Calculated properties

When CoNi5Cu2 [Pm, no. 6] is calculated with PBE (remark: doubtful: it includes the strain energy of another functional's geometry), the ΔE_mix vs. R-3m Ni3Cu and R-3m Co3Cu is 3.807 meV atom⁻¹.